Relaxed structures from a DFT study of an N vacancy near the interface of amorphous Al2O3 on amorphous Si3N4

They can include metastable forms and reference structures, such as a clean host or a free molecule. Learned potentials proposed many of the starting structures, and made any amorphous part.

A periodic cell (Al52N71O78Si54, charge +3), relaxed in r2SCAN:
255
Lattice="11 0 0 0 11 0 0 0 22.616" pbc="T T T"
Si 0.876 6.254 0.133
Si 5.765 1.14 0.196
O 0.057 4.811 0.227
N 6.575 2.662 0.274
N 4.51 4.883 0.319
N 10.708 1.945 0.436
N 0.138 10.283 0.447
O 0.047 7.587 0.543
Si 10.134 8.936 0.692
Al 2.028 9.997 0.67
N 2.215 3.305 0.8
Si 5.985 4.212 0.766
Si 3.12 1.847 1.028
Al 8.749 2.349 0.965
O 8.469 0.558 1.107
N 2.193 6.111 1.2
Si 3.113 4.673 1.296
Si 3.372 7.329 1.331
N 6.782 9.149 1.304
N 1.994 0.663 1.403
Si 0.314 0.699 1.518
N 8.855 5.984 1.656
N 5.876 0.45 1.818
N 2.656 8.777 1.94
Si 7.411 10.682 2.004
N 9.487 9.001 2.245
Si 6.173 7.958 2.254
N 6.434 4.68 2.351
N 4.753 7.046 2.384
N 4.009 2.127 2.51
Si 8.894 7.401 2.635
N 8.822 3.133 2.691
Si 8.171 4.722 2.663
N 3.611 4.62 3.025
N 10.949 0.309 3.149
Si 4.818 0.787 3.071
Si 5.106 5.434 3.206
N 7.273 7.357 3.305
Si 2.803 9.263 3.493
Si 9.682 10.138 3.577
N 8.056 10.774 3.618
Si 3.316 3.082 3.763
N 3.04 10.921 3.858
Si 1.372 0.841 4.037
N 1.695 2.501 3.994
N 9.727 7.224 4.038
N 0.43 4.901 4.153
Si 8.868 3.09 4.443
N 8.462 4.98 4.445
N 5.58 0.655 4.541
Si 10.235 5.805 4.734
Si 7.268 6.357 4.739
N 5.708 5.643 4.796
Si 7.225 0.44 4.983
Si 0.708 3.545 5.03
N 2.733 8.746 5.075
N 10.05 9.521 5.137
N 7.651 2.202 5.269
N 4.04 2.825 5.346
N 10.231 2.775 5.503
N 1.252 0.155 5.615
Si 9.39 7.972 5.585
Si 2.824 10.463 5.672
Si 4.922 1.436 5.926
N 7.663 7.499 5.918
N 10.237 6.651 6.258
N 7.213 10.318 6.324
Si 10.904 10.418 6.338
Si 5.196 5.541 6.438
Si 2.912 7.762 6.482
N 3.876 0.312 6.64
N 1.498 3.693 6.551
Si 3.174 3.455 6.728
N 4.615 7.263 6.664
Si 7.198 2.933 6.818
N 9.764 0.508 7.015
N 3.777 4.978 7.058
Si 7.202 8.662 7.06
N 6.079 1.662 7.182
Si 10.046 2.168 7.201
N 1.817 6.697 7.239
N 6.292 4.409 7.256
Si 8.384 10.695 7.532
Si 0.142 6.477 7.621
N 8.806 8.991 7.629
N 0.451 9.417 7.598
N 3.158 9.015 7.723
N 8.636 2.898 7.821
N 3.534 2.54 8.137
Si 0.87 3.914 8.189
Si 4.55 8.034 8.196
Si 3.55 0.853 8.256
Si 2.927 5.837 8.28
N 0.253 2.363 8.498
N 10.685 5.057 8.523
N 6.185 8.427 8.516
Si 10.165 8.86 8.614
Si 1.821 9.659 8.614
N 2.053 0.327 8.793
Si 6.284 1.128 8.838
N 7.632 0.055 9.029
N 10.675 7.37 8.991
Si 6.058 4.094 9.056
N 2.155 4.589 9.097
N 3.804 6.934 9.345
N 4.791 0.49 9.385
Si 8.313 3.271 9.495
N 6.718 2.573 9.572
Si 3.282 3.431 9.623
N 7.529 4.841 9.584
Si 1.194 1.521 9.705
N 9.924 9.816 9.946
N 4.675 4.343 10.002
Si 10.585 6.05 9.999
N 1.616 9.15 10.241
Si 6.194 8.444 10.275
Si 8.392 10.339 10.434
N 2.357 2.432 10.635
Al 3.075 8.124 10.706
N 9.366 3.089 10.833
O 6.293 6.758 10.834
N 4.702 9.114 10.807
Si 7.675 5.765 10.917
N 0.287 0.825 10.997
O 9.22 6.225 10.955
Si 0.304 10.035 10.955
Si 4.592 10.853 10.961
Al 4.601 5.8 11.1
O 0.744 5.943 11.084
N 7.476 9.057 11.183
Si 9.851 1.609 11.577
N 8.656 0.447 11.666
O 3.256 0.1 11.939
O 3.458 6.914 11.946
N 5.68 0.448 12.134
Al 2.647 1.755 12.332
O 7.659 4.993 12.444
O 10.968 9.532 12.407
Al 9.218 4.013 12.45
O 4.974 5.144 12.807
Al 0.939 5.814 12.789
Al 7.359 0.33 12.897
Al 7.283 8.479 12.976
O 3.977 2.774 13.083
O 9.821 2.338 13.196
O 10.554 4.735 13.277
Al 5.354 1.79 13.435
O 1.981 4.451 13.359
Al 4.732 10.274 13.424
Al 4.277 7.3 13.496
O 6.136 7.258 13.467
O 1.419 1.718 13.717
O 1.179 7.205 13.723
Al 9.92 9.733 13.703
Al 6.478 5.506 13.826
O 8.858 8.279 13.797
O 7.089 1.812 13.918
Al 0.617 3.379 13.924
Al 3.673 4.407 13.942
O 3.9 8.901 13.937
O 6.6 9.867 13.908
O 8.731 10.922 14.249
O 4.495 0.626 14.509
Al 8.796 1.729 14.84
O 3.812 6.175 14.774
O 0.259 9.88 14.879
Al 0.975 0.551 15.049
Al 0.874 8.22 15.014
O 7.844 5.982 15.084
O 5.94 4.288 15.167
Al 8.805 7.43 15.387
O 8.735 3.442 15.5
Al 7.443 10.275 15.566
O 10.483 1.272 15.722
O 0.531 3.593 15.703
O 3.371 3.681 15.666
O 10.515 7.402 15.949
O 2.308 0.158 16.119
Al 4.22 0.289 16.216
Al 7.451 4.584 16.186
Al 3.092 6.783 16.227
O 2.172 8.292 16.208
O 8.092 8.778 16.332
O 8.141 0.88 16.425
Al 4.931 3.477 16.509
O 6.009 10.68 16.508
O 1.757 5.696 16.619
Al 10.047 3.596 16.663
Al 1.96 3.941 16.69
O 4.87 1.778 16.92
Al 0.164 6.309 17.175
Al 6.613 1.341 17.303
Al 2.293 9.733 17.261
Al 9.878 0.821 17.357
O 6.812 3.212 17.381
O 9.767 5.212 17.384
O 6.81 5.69 17.574
O 4.158 6.841 17.629
O 3.939 10.121 17.594
O 9.567 2.501 17.977
O 4.534 4.189 18.102
O 9.503 10.211 18.101
Al 5.847 6.99 18.2
Al 8.183 8.955 18.197
O 1.47 3.45 18.331
O 6.365 8.621 18.324
O 0.447 0.81 18.378
O 1.301 9.28 18.606
Al 5.423 10.136 18.552
O 6.719 0.412 18.848
Al 6.298 4.351 18.758
O 0.773 6.45 18.816
O 8.945 7.478 18.853
Al 3.646 6.212 19.246
Al 9.182 5.774 19.34
Al 10.94 10.289 19.285
Al 1.448 1.925 19.401
Al 9.182 3.165 19.531
Al 3.996 3.383 19.641
O 7.894 4.484 19.631
O 3.242 1.804 19.661
O 10.323 4.473 19.799
O 5.361 6.141 19.817
Al 1.26 7.84 19.845
Al 1.083 4.814 19.887
O 2.928 4.807 19.991
O 3.083 7.725 19.958
O 4.544 10.2 20.123
O 5.671 3.437 20.219
O 7.94 9.462 20.195
Al 7.878 0.325 20.283
O 8.097 2.102 20.397
O 10.85 8.801 20.438
O 9.761 0.269 20.471
Al 9.205 8.175 20.61
O 1.401 0.559 20.727
Al 3.33 0.378 20.892
O 1.013 3.157 20.938
O 9.106 6.448 21.091
Al 4.118 8.721 21.089
Al 7.193 3.413 21.237
O 1.147 6.353 21.159
O 5.917 8.075 21.413
Al 10.918 0.565 21.686
Al 5.352 6.315 21.744
O 6.677 0.095 21.8
O 2.907 9.79 21.846
Al 7.067 9.273 21.998
O 6.84 5.247 22.223
O 8.771 3.697 22.306
O 8.851 8.769 22.313
N 4.128 1.277 22.379
O 3.945 7.465 22.44
Al 8.818 5.444 22.508
Si 0.724 3.309 22.566

A periodic cell (Al52N71O78Si54, charge +2, net moment 1 μB), relaxed in r2SCAN:
255
Lattice="11 0 0 0 11 0 0 0 22.616" pbc="T T T"
Si 5.726 1.117 0.206
O 0.03 4.777 0.236
Si 0.826 6.227 0.152
N 6.536 2.631 0.269
N 4.459 4.822 0.305
N 10.693 1.924 0.405
N 0.129 10.256 0.462
O 10.99 7.564 0.557
Si 10.099 8.919 0.713
N 2.188 3.268 0.814
Si 5.93 4.172 0.78
Al 2.042 9.958 0.82
Al 8.749 2.374 0.96
O 8.475 0.587 1.101
Si 3.096 1.825 1.081
N 2.139 6.076 1.207
Si 3.076 4.651 1.317
Si 3.326 7.295 1.347
N 6.691 9.241 1.434
Si 0.244 0.682 1.514
N 1.946 0.665 1.572
N 8.736 6.024 1.654
N 5.867 0.387 1.818
N 2.751 8.761 1.996
Si 7.466 10.733 2.059
N 9.368 9.035 2.232
N 4.707 6.931 2.329
N 6.403 4.62 2.356
N 4.067 2.109 2.495
Si 8.701 7.45 2.634
N 8.822 3.147 2.676
Si 8.125 4.721 2.661
Si 5.764 8.281 2.67
N 3.597 4.591 3.029
N 10.911 0.305 3.133
Si 4.781 0.72 3.123
Si 5.091 5.431 3.185
N 7.117 7.486 3.34
Si 3.583 9.139 3.449
Si 9.69 10.139 3.591
N 8.095 10.833 3.652
Si 1.49 0.755 3.827
Si 3.349 3.057 3.754
N 3.26 10.895 3.786
N 1.737 2.454 3.954
N 9.591 7.214 4.006
N 0.39 4.861 4.084
Si 8.892 3.115 4.435
N 8.44 4.986 4.428
N 5.652 0.71 4.54
Si 10.224 5.809 4.662
Si 7.25 6.412 4.719
N 5.705 5.649 4.787
Si 7.265 0.477 5.014
Si 0.735 3.515 4.97
N 2.986 8.762 5.056
N 10.08 9.495 5.121
N 7.696 2.224 5.284
N 4.076 2.822 5.335
N 1.335 0.082 5.443
N 10.255 2.787 5.489
Si 2.921 10.453 5.524
Si 9.395 7.964 5.577
Si 4.951 1.437 5.921
N 7.687 7.476 5.965
N 10.324 6.668 6.18
N 7.265 10.321 6.33
Si 0.005 10.41 6.26
Si 5.245 5.525 6.438
N 1.532 3.701 6.499
Si 3.046 7.809 6.465
N 3.894 0.298 6.603
Si 3.204 3.449 6.703
N 4.719 7.233 6.722
Si 7.234 2.93 6.821
N 9.85 0.495 6.972
N 3.825 4.959 7.053
Si 7.242 8.665 7.081
N 6.112 1.655 7.176
Si 10.087 2.162 7.172
N 1.91 6.729 7.199
N 6.335 4.394 7.264
Si 8.466 10.689 7.509
Si 0.23 6.496 7.551
N 8.867 8.983 7.614
N 0.531 9.43 7.558
N 8.675 2.869 7.824
N 3.258 8.988 7.793
N 3.554 2.525 8.116
Si 0.907 3.92 8.139
Si 3.582 0.832 8.214
Si 4.62 8.001 8.243
Si 2.976 5.838 8.253
N 0.296 2.371 8.471
N 10.73 5.075 8.456
N 6.249 8.433 8.554
Si 10.242 8.869 8.574
Si 1.891 9.648 8.599
N 2.092 0.321 8.785
Si 6.329 1.105 8.818
N 10.766 7.38 8.937
N 7.7 0.05 9.009
Si 6.087 4.068 9.056
N 2.188 4.588 9.063
N 4.828 0.467 9.354
N 3.861 6.89 9.38
Si 8.342 3.247 9.491
N 6.751 2.546 9.572
Si 3.308 3.423 9.597
N 7.555 4.814 9.589
Si 1.23 1.522 9.678
Si 10.624 6.058 9.938
N 9.977 9.8 9.927
N 4.707 4.312 10.006
N 1.662 9.15 10.236
Si 6.242 8.447 10.294
Si 8.447 10.329 10.416
N 2.384 2.433 10.621
Al 3.111 8.117 10.7
N 9.4 3.078 10.828
O 6.334 6.758 10.841
N 4.744 9.107 10.835
Si 7.716 5.768 10.896
O 9.249 6.259 10.885
Si 0.349 10.03 10.941
Si 4.623 10.853 10.935
N 0.325 0.823 10.979
Al 4.613 5.801 11.068
O 0.755 5.929 11.057
N 7.523 9.064 11.193
Si 9.89 1.6 11.567
N 8.7 0.432 11.66
O 3.288 0.094 11.93
O 3.473 6.908 11.952
N 5.703 0.457 12.111
Al 2.665 1.752 12.316
Al 9.24 3.995 12.442
O 7.706 5.008 12.435
O 0 9.541 12.398
O 4.992 5.146 12.8
Al 0.951 5.809 12.764
Al 7.378 0.318 12.869
Al 7.301 8.473 12.973
O 3.993 2.771 13.079
O 9.846 2.328 13.194
O 1.994 4.448 13.347
O 10.57 4.729 13.262
Al 5.369 1.779 13.423
Al 4.726 10.268 13.382
Al 4.297 7.291 13.497
O 6.156 7.253 13.475
O 1.436 1.709 13.713
O 1.166 7.192 13.718
Al 9.934 9.726 13.683
Al 6.498 5.497 13.812
O 8.875 8.27 13.798
O 7.106 1.799 13.902
Al 0.632 3.373 13.914
Al 3.688 4.405 13.931
O 3.916 8.895 13.938
O 6.61 9.863 13.883
O 8.743 10.91 14.243
O 4.494 0.612 14.484
Al 8.8 1.716 14.833
O 3.818 6.172 14.778
O 0.263 9.869 14.874
Al 0.979 0.542 15.046
Al 0.873 8.207 15.013
O 7.849 5.969 15.09
O 5.943 4.274 15.157
Al 8.805 7.421 15.388
O 8.734 3.426 15.495
Al 7.441 10.261 15.543
O 10.485 1.26 15.726
O 0.531 3.583 15.693
O 3.367 3.678 15.655
O 10.513 7.397 15.954
O 2.308 0.137 16.116
Al 4.226 0.257 16.194
Al 7.448 4.569 16.186
Al 3.087 6.768 16.233
O 2.172 8.282 16.21
O 8.074 8.762 16.328
O 8.136 0.864 16.421
Al 4.924 3.455 16.496
O 6.005 10.669 16.466
O 1.746 5.685 16.62
Al 10.046 3.579 16.66
Al 1.957 3.93 16.687
O 4.856 1.755 16.898
Al 0.15 6.291 17.175
Al 6.591 1.303 17.287
Al 2.283 9.721 17.271
Al 9.858 0.812 17.355
O 6.803 3.183 17.367
O 9.75 5.197 17.368
O 6.778 5.669 17.582
O 3.934 10.113 17.603
O 4.129 6.827 17.652
O 9.551 2.493 17.979
O 4.524 4.154 18.092
O 9.464 10.203 18.1
Al 5.818 6.965 18.232
Al 8.144 8.944 18.192
O 1.453 3.426 18.317
O 6.327 8.607 18.329
O 0.418 0.797 18.389
O 1.258 9.269 18.598
Al 5.377 10.109 18.616
Al 6.279 4.305 18.743
O 6.675 0.39 18.849
O 0.742 6.443 18.818
O 8.901 7.466 18.853
Al 3.606 6.247 19.284
Al 10.895 10.272 19.277
Al 1.426 1.919 19.409
Al 9.141 5.767 19.353
Al 9.156 3.154 19.534
Al 3.964 3.383 19.639
O 7.865 4.466 19.625
O 3.219 1.797 19.688
O 10.291 4.47 19.796
Al 1.049 4.818 19.908
O 5.313 6.169 19.855
Al 1.205 7.832 19.857
O 2.894 4.812 19.972
O 3.019 7.754 19.968
O 5.644 3.42 20.211
O 7.893 9.45 20.2
O 4.483 10.176 20.166
Al 7.845 0.306 20.29
O 8.067 2.086 20.396
O 10.792 8.79 20.436
O 9.728 0.246 20.476
Al 9.143 8.171 20.622
O 1.374 0.554 20.736
Al 3.273 0.358 20.933
O 0.997 3.16 20.93
O 9.037 6.445 21.095
Al 7.153 3.397 21.244
O 1.087 6.342 21.168
Al 4.043 8.707 21.157
O 5.86 8.088 21.509
Al 10.894 0.519 21.688
O 6.643 0.078 21.81
Al 5.285 6.305 21.81
O 2.849 9.796 21.922
Al 7.017 9.275 22.064
O 6.78 5.217 22.217
O 8.727 3.711 22.305
O 8.789 8.762 22.342
N 4.076 1.228 22.422
O 3.846 7.386 22.407
Al 8.685 5.467 22.517
Si 0.71 3.292 22.566

A periodic cell (Al52N71O78Si54, net moment 1 μB), relaxed in r2SCAN:
255
Lattice="11 0 0 0 11 0 0 0 22.616" pbc="T T T"
Si 0.863 6.228 0.148
Si 5.822 1.147 0.216
N 6.616 2.672 0.206
O 0.074 4.775 0.226
N 4.504 4.819 0.275
N 10.711 1.926 0.411
O 10.984 7.543 0.513
N 0.143 10.233 0.457
Si 10.111 8.912 0.716
N 2.238 3.273 0.772
Si 5.976 4.177 0.759
Al 2.07 9.942 0.779
Al 8.774 2.346 0.949
Si 3.144 1.808 1.043
O 8.575 0.537 1.112
N 2.185 6.087 1.188
Si 3.117 4.65 1.292
N 1.97 0.66 1.352
Si 3.36 7.325 1.375
Si 0.301 0.666 1.517
N 6.748 9.176 1.497
N 8.754 6.017 1.664
N 6.063 0.649 1.83
N 2.764 8.784 1.995
Si 7.458 10.726 2.035
N 4.745 6.915 2.31
N 9.451 8.991 2.258
N 6.415 4.606 2.35
N 4.03 2.038 2.498
Si 8.67 7.457 2.637
N 8.828 3.139 2.673
Si 8.13 4.715 2.663
Si 5.8 8.286 2.672
Si 4.796 0.574 2.987
N 3.615 4.548 3.005
N 10.938 0.298 3.146
Si 5.091 5.422 3.171
N 7.113 7.429 3.381
Si 3.618 9.377 3.394
Si 9.697 10.125 3.588
Si 3.331 2.996 3.727
N 8.098 10.796 3.651
N 2.954 10.994 3.91
Si 1.377 0.802 4.032
N 1.677 2.486 3.972
N 9.557 7.198 4.022
N 0.374 4.891 4.109
Si 8.85 3.083 4.43
N 8.426 4.956 4.445
N 5.575 0.623 4.519
Si 10.182 5.802 4.682
Si 7.231 6.381 4.74
N 5.685 5.614 4.794
Si 7.198 0.419 4.974
Si 0.699 3.537 4.977
N 2.96 8.816 5.067
N 10.039 9.489 5.156
N 7.646 2.186 5.272
N 4.034 2.787 5.334
N 10.22 2.774 5.494
N 1.2 0.183 5.646
Si 9.361 7.947 5.566
Si 2.776 10.47 5.569
Si 4.888 1.369 5.882
N 7.664 7.437 6.003
N 10.283 6.664 6.204
N 7.206 10.287 6.337
Si 10.898 10.402 6.343
Si 5.201 5.511 6.428
Si 3.019 7.841 6.445
N 1.496 3.702 6.51
N 3.819 0.283 6.63
Si 3.172 3.428 6.691
N 4.679 7.221 6.732
Si 7.173 2.897 6.802
N 9.751 0.49 7.034
N 3.782 4.946 7.047
Si 7.2 8.637 7.087
N 6.049 1.627 7.171
Si 10.035 2.154 7.172
N 1.876 6.747 7.205
N 6.284 4.372 7.264
Si 8.372 10.676 7.535
Si 0.199 6.504 7.564
N 0.462 9.418 7.618
N 8.794 8.986 7.68
N 8.621 2.87 7.815
N 3.216 8.973 7.836
N 3.5 2.523 8.129
Si 0.876 3.914 8.135
Si 3.532 0.83 8.221
Si 2.937 5.837 8.237
Si 4.576 7.985 8.251
N 0.252 2.368 8.475
N 10.698 5.068 8.461
N 6.202 8.415 8.572
Si 10.176 8.852 8.616
Si 1.846 9.638 8.623
N 2.053 0.311 8.82
Si 6.269 1.104 8.817
N 7.626 0.044 9.041
Si 6.04 4.06 9.044
N 10.713 7.364 8.965
N 2.148 4.597 9.066
N 4.776 0.473 9.373
N 3.827 6.871 9.395
Si 8.295 3.242 9.477
N 6.705 2.543 9.569
Si 3.262 3.428 9.597
N 7.508 4.811 9.586
Si 1.188 1.524 9.68
Si 10.595 6.03 9.945
N 4.67 4.299 10.016
N 9.93 9.781 9.975
Si 6.205 8.44 10.304
N 1.622 9.141 10.264
Si 8.398 10.328 10.431
N 2.335 2.446 10.63
Al 3.077 8.111 10.703
N 9.357 3.078 10.819
Si 7.675 5.75 10.9
O 9.222 6.204 10.911
O 6.301 6.749 10.856
N 4.711 9.101 10.857
Si 4.59 10.848 10.944
N 0.282 0.826 10.979
Si 0.315 10.034 10.957
Al 4.574 5.8 11.052
O 0.726 5.915 11.067
N 7.488 9.052 11.208
Si 9.851 1.602 11.561
N 8.659 0.441 11.664
O 3.26 0.101 11.936
O 3.44 6.902 11.959
N 5.681 0.444 12.12
Al 2.65 1.758 12.31
Al 9.229 4.007 12.427
O 7.674 4.989 12.442
O 10.998 9.574 12.43
O 4.973 5.161 12.805
Al 0.941 5.811 12.769
Al 7.358 0.314 12.882
Al 7.301 8.468 12.984
O 3.984 2.773 13.077
O 9.829 2.333 13.184
O 10.561 4.725 13.264
Al 5.352 1.771 13.425
O 1.986 4.451 13.35
Al 4.729 10.254 13.392
O 6.155 7.25 13.486
Al 4.295 7.275 13.49
O 1.431 1.709 13.709
O 1.147 7.201 13.716
Al 9.936 9.725 13.716
Al 6.493 5.496 13.819
O 8.879 8.268 13.805
O 7.089 1.793 13.913
Al 0.624 3.369 13.909
Al 3.679 4.408 13.934
O 3.917 8.88 13.937
O 6.612 9.859 13.893
O 8.742 10.913 14.246
O 4.482 0.605 14.483
Al 8.801 1.717 14.835
O 3.813 6.172 14.782
O 0.272 9.868 14.896
Al 0.993 0.541 15.048
Al 0.884 8.206 15.027
O 7.863 5.973 15.083
O 5.958 4.284 15.157
Al 8.817 7.423 15.403
O 8.747 3.426 15.486
Al 7.462 10.268 15.556
O 10.498 1.266 15.707
O 0.551 3.571 15.684
O 3.384 3.682 15.654
O 10.527 7.403 15.961
O 2.328 0.139 16.112
Al 4.248 0.266 16.2
Al 7.472 4.576 16.188
Al 3.097 6.768 16.245
O 2.194 8.288 16.209
O 8.097 8.774 16.326
O 8.157 0.873 16.424
O 6.022 10.691 16.447
Al 4.944 3.468 16.501
Al 10.066 3.577 16.648
O 1.747 5.687 16.592
Al 1.97 3.934 16.686
O 4.875 1.768 16.89
Al 0.159 6.294 17.187
Al 6.612 1.313 17.294
O 9.773 5.19 17.33
Al 2.316 9.728 17.276
Al 9.907 0.815 17.352
O 6.821 3.195 17.36
O 6.797 5.676 17.567
O 4.15 6.821 17.65
O 3.968 10.119 17.596
O 9.586 2.495 17.97
O 9.565 10.192 18.034
O 4.543 4.162 18.092
Al 5.845 6.975 18.227
Al 8.204 8.959 18.212
O 1.484 3.431 18.31
O 6.352 8.611 18.292
O 0.472 0.811 18.366
O 1.316 9.277 18.609
Al 5.414 10.107 18.623
Al 6.302 4.326 18.743
O 6.69 0.402 18.844
O 0.807 6.447 18.805
O 8.953 7.438 18.812
Al 3.648 6.236 19.294
Al 10.946 10.286 19.279
Al 1.461 1.921 19.418
Al 9.157 5.776 19.384
Al 9.206 3.149 19.537
O 7.901 4.464 19.61
O 3.253 1.8 19.683
Al 4.003 3.379 19.654
O 10.327 4.488 19.767
O 5.362 6.167 19.84
Al 1.085 4.824 19.915
Al 1.251 7.833 19.863
O 2.93 4.804 19.978
O 3.069 7.744 19.969
O 8.014 9.464 20.029
O 5.686 3.427 20.193
O 4.522 10.175 20.157
Al 7.88 0.278 20.304
O 8.101 2.077 20.366
O 10.828 8.783 20.414
O 9.784 0.261 20.461
Al 9.164 8.197 20.612
O 1.404 0.546 20.713
Al 3.321 0.357 20.947
O 1.008 3.155 20.913
O 9.059 6.463 21.094
Al 7.212 3.412 21.215
O 1.125 6.336 21.157
Al 4.096 8.709 21.157
O 5.927 8.102 21.486
Al 10.936 0.511 21.705
O 6.725 0.042 21.814
Al 5.332 6.326 21.844
O 2.872 9.779 21.876
O 6.829 5.25 22.217
O 8.791 3.725 22.262
O 8.808 8.806 22.306
Al 6.992 9.239 22.296
N 4.173 1.235 22.394
O 3.907 7.409 22.424
Al 8.724 5.474 22.526
Si 0.742 3.279 22.567
